Simulation summary

Calculations on ordered LaSn0.25Ge0.75 (Cm) (under biaxial strain of -3% in the (010) plane) with HSE yield a calculated band gap of 0.0 eV.
With PET-OMAD-S (machine-learned potential), we obtain for Ca3BiBrCl2 (P4/mmm) a bulk elastic modulus of 33 GPa.
With GGA-PBEsol, we obtain for O8PtSn3 (Immm) a CBM effective mass of 0.33 mₑ.
Calculations on SbS (P-3m1) with PET-OMat-S+D3(BJ) (machine-learned potential) yield a V/N of 25 Å3/atom.
Calculations on HfTiMoCo (P4mm) (on the lattice of HfTiMoPt) with r²SCAN (remark: without LO-TO splitting) yield a top zone-centre optical mode of 257 cm-1.
With r²SCAN, we obtain for AlTaZr4 (Amm2) (remark: doubtful: the cell and its end members may not have kept one structure) a mixing energy relative to Ta5Al and Zr5Al in the Cmmm structure of 55.38 meV/atom.
With evGW0@r²SCAN, we obtain for thortveitite-type indium pyrosilicate (-1.6% uniaxial deformation along [010]) (remark: doubtful: the step to a band edge, which was taken from another method's bands, may not hold here) a calculated band gap of 5.7 eV.
Calculations on Ba4SnGe3O12 (P1) with DD-RSH-CAM yield a calculated band gap of 6.7 eV.